DFT results

r²SCAN predicts that D019 GaTi3 (0001) [No. 194] (film 16.1 angstroms in thickness) has a theoretical band gap of 0.00 eV.
In the lab, bulk Ge2Ti (Fddd) shows a band gap of 0 eV (metallic, no gap). MS2 gives C54 Ge2Ti (100) [No. 70] (film 6.2 angstroms in thickness) a theoretical band gap of 0.00 eV.